Calculated properties

| compound | system | theory | remark | result |
|---|---|---|---|---|
| t-phase HfO2 (P42/nmc) with 3.12% Ca (cation-site basis) and 1.56% compensating O vacancies (O-site basis) | coherent with the (111) plane of the polar phase at -1% biaxial strain, in its own most stable orientation, one SQS supercell (Hf31CaO63) | r2SCAN+rVV10 | the tetragonal cell is distorted, and is tetragonal only on average | mean Bader net atomic charge on calcium 1.59 e; mean Bader net atomic charge on hafnium 2.73 e; mean Bader net atomic charge on oxygen -1.37 e |
| orthorhombic antipolar ZrO2 (space group No. 61, Pbca) containing calcium on 3.12% of its cation sites and charge-balancing oxygen vacancies on 1.56% of its O sites | coherent with the (001) plane of the polar phase at -1% biaxial strain, in its own most stable orientation, one SQS supercell (Zr31CaO63) | r2SCAN+rVV10 | - | mean Bader net atomic charge on calcium 1.58 e; mean Bader net atomic charge on zirconium 2.69 e; mean Bader net atomic charge on oxygen -1.35 e |
| Ca-substituted polar orthorhombic Hf0.5Zr0.5O2 with Ca on 3.12% of cation sites and 1.56% of the O sites vacant to compensate it | (111) growth plane, -2% biaxial strain, disorder represented by a single quasi-random Zr16Hf15CaO63 supercell | r2SCAN+rVV10 | - | mean Bader net atomic charge on calcium 1.57 e; mean Bader net atomic charge on hafnium 2.72 e; mean Bader net atomic charge on zirconium 2.68 e; mean Bader net atomic charge on oxygen -1.35 e |
| calcium-doped tetragonal Hf0.5Zr0.5O2 (P42/nmc), 3.12% of cation sites, with O vacancies on 1.56% (compensating) plus 3.12% (uncompensated) of O sites | zero stress, one Zr16Hf15CaO61 special quasirandom structure (SQS) | r2SCAN+rVV10 | - | mean Bader net atomic charge on calcium 1.58 e; mean Bader net atomic charge on hafnium 2.73 e; mean Bader net atomic charge on zirconium 2.55 e; mean Bader net atomic charge on oxygen -1.37 e |
| t-phase ZrO2 (P42/nmc) with 6.25% Ca (cation-site basis) and 3.12% compensating O vacancies (O-site basis) | coherent with the (111) plane of the polar phase at -2% biaxial strain, in its own most stable orientation, one SQS supercell (Zr30Ca2O62) | r2SCAN+rVV10 | the tetragonal cell is distorted, and is tetragonal only on average | mean Bader net atomic charge on calcium 1.59 e; mean Bader net atomic charge on zirconium 2.69 e; mean Bader net atomic charge on oxygen -1.35 e |
| polar orthorhombic (space group No. 29) ZrO2 with Ca on 3.12% of cation sites, compensating V_O on 1.56% and uncompensated V_O on 3.12% of O sites | zero stress, one Zr31CaO61 special quasirandom structure (SQS) | r2SCAN+rVV10 | - | mean Bader net atomic charge on calcium 1.58 e; mean Bader net atomic charge on zirconium 2.61 e; mean Bader net atomic charge on oxygen -1.35 e |
| non-polar orthorhombic (Pbcn) HfO2 with Ca on 3.12% of the cation sites, compensating vacancies on 1.56% of the O sites and uncompensated vacancies on 1.56% of the O sites | zero stress, one Hf31CaO62 special quasirandom structure (SQS) | r2SCAN+rVV10 | - | mean Bader net atomic charge on calcium 1.58 e; mean Bader net atomic charge on hafnium 2.69 e; mean Bader net atomic charge on oxygen -1.37 e |
| Ca-substituted polar orthorhombic Hf0.5Zr0.5O2 with Ca on 6.25% of cation sites and 3.12% of the O sites vacant to compensate it | (111) growth plane, 0% biaxial strain, disorder represented by a single quasi-random Hf15Zr15Ca2O62 supercell | r2SCAN+rVV10 | - | mean Bader net atomic charge on calcium 1.58 e; mean Bader net atomic charge on hafnium 2.72 e; mean Bader net atomic charge on zirconium 2.68 e; mean Bader net atomic charge on oxygen -1.36 e |
| charge-compensated Ca-doped HfO2, space group Pbcn (No. 60), 3.12% cation-site doping, 1.56% of O sites vacant | zero stress, one Hf31CaO63 special quasirandom structure (SQS) | r2SCAN+rVV10 | - | mean Bader net atomic charge on calcium 1.59 e; mean Bader net atomic charge on hafnium 2.73 e; mean Bader net atomic charge on oxygen -1.37 e |
| Ca-substituted polar orthorhombic ZrO2 with Ca on 6.25% of cation sites and 3.12% of the O sites vacant to compensate it | zero stress, one Zr30Ca2O62 special quasirandom structure (SQS) | r2SCAN+rVV10 | the polar phase is strongly distorted | mean Bader net atomic charge on calcium 1.60 e; mean Bader net atomic charge on zirconium 2.69 e; mean Bader net atomic charge on oxygen -1.35 e |
| t-phase HfO2 (P42/nmc) with 9.38% Ca (cation-site basis) and 4.69% compensating O vacancies (O-site basis) | zero stress, one Hf29Ca3O61 special quasirandom structure (SQS) | r2SCAN+rVV10 | the tetragonal cell is distorted, and is tetragonal only on average; nearer to cubic than to tetragonal | mean Bader net atomic charge on calcium 1.60 e; mean Bader net atomic charge on hafnium 2.73 e; mean Bader net atomic charge on oxygen -1.37 e |
| Ca-doped m-HfO2 (P21/c), 6.25 cat% Ca, with 3.12% compensating O vacancies | coherent with the (001) plane of the polar phase at 0% biaxial strain, in its own most stable orientation, one SQS supercell (Hf30Ca2O62) | r2SCAN+rVV10 | - | mean Bader net atomic charge on calcium 1.57 e; mean Bader net atomic charge on hafnium 2.71 e; mean Bader net atomic charge on oxygen -1.36 e |
| Ca-doped m-ZrO2 (P21/c), 3.12 cat% Ca, with 1.56% compensating O vacancies | zero stress, one Zr31CaO63 special quasirandom structure (SQS) | r2SCAN+rVV10 | - | mean Bader net atomic charge on calcium 1.57 e; mean Bader net atomic charge on zirconium 2.68 e; mean Bader net atomic charge on oxygen -1.34 e |
| orthorhombic antipolar Hf0.5Zr0.5O2 (space group No. 61, Pbca) containing calcium on 9.38% of its cation sites and charge-balancing oxygen vacancies on 4.69% of its O sites | zero stress, one Zr15Hf14Ca3O61 special quasirandom structure (SQS) | r2SCAN+rVV10 | - | mean Bader net atomic charge on calcium 1.59 e; mean Bader net atomic charge on hafnium 2.72 e; mean Bader net atomic charge on zirconium 2.68 e; mean Bader net atomic charge on oxygen -1.36 e |